First-principles data

| crystal | space group | system | functional | result |
|---|---|---|---|---|
| SnMgN2 | No. 156 | (11-20)-oriented surface, 3.4 Å film | DFT-PBEsol | valence band maximum below the vacuum level 5.6 eV |
| VWN2 | No. 164 | (10-10)-oriented surface, 9.7 Å film | WC | work function Φ 4.3 eV |